{"formula": "monoclinic Hg2MgBe2Se3Te2", "sg": "Cm", "xc": "DFT-PBEsol", "incompressibility [GPa]": 52}